According to rev-vdW-DF2, TiCp2 adsorbed on N/Ti-terminated TiN(100) has a smallest bond length between Ti of the adsorbate and N of the surface of 2.10 angstrom, a shortest adsorbate-surface Ti-Ti bond length of 3.19 angstrom, a smallest bond length between C of the adsorbate and Ti of the surface of 2.42 angstrom, a smallest bond length between H of the adsorbate and Ti of the surface of 2.05 angstrom, a longest intra-adsorbate Ti-C bond length of 2.58 angstrom and a longest C-C bond length in the adsorbate of 1.44 angstrom.